HSE run on interfacial Ge dangling bond (Si₂Ge back-bonds) at SiO2 on unstrained Si0.25Ge0.75(001), 0.9 Å deep in Si0.25Ge0.75, measured from interface 1 (remark: one site in one model; one charge is only metastable; this method failed its lab check on Si and SiC) finished: vertical trap level above EV of Si0.25Ge0.75, charge state +1 → 0 = -0.11 eV, relaxation energy after the vertical transition from charge +1 to 0 = 0.33 eV, ΔQ between the relaxed geometries of charge states +1 and 0 = 3.5 amu^½ Å